First-principles data

compound	symmetry	method	remark	ω_max(Γ) [cm^-1]
CuNi4Sc	F-43m	SevenNet-l3i5 (machine-learned potential)	without LO-TO splitting	389
Au2LiSb	P4/mmm	DFT-LDA	doubtful: it relaxed to a cell whose proportions differ from the given one's by over 8%; without LO-TO splitting	359
Au2Ga	Fm-3m	BLYP	without LO-TO splitting	146
Ni4S4Ti	I-42m	SevenNet-l3i5 (machine-learned potential)	without LO-TO splitting	337